Computed values

## (11-20) HgAlSCl surface (space group P3m1, #156), 9.1 Å thick
HSE results
electron affinity χ: 3.28 eV